Computed values

HSE06 on r2SCAN geometries predicts that an O atom (bonded to 1 In and 2 Ga; to 2 In and 1 Ga without the defect; 1.63 Å from the defect) at interstitial H (charge -1; as a hydroxyl; nearest metals Ga at 2.2 Å, In at 2.5 Å, Zn at 2.6 Å, Ga at 2.7 Å and Ga at 2.8 Å) in a-InGaZnO$_4$ (cooling rate 3 K/ps) (remark: such values missed their lab check; a learned potential made the glass; it may ionize in a larger cell; metals trap two of the electrons, and in HSE06 such forms are almost never as stable as charge +1; includes a lasting rearrangement of the glass) has a quadrupole coupling C_Q of ¹⁷O of -4.17 MHz.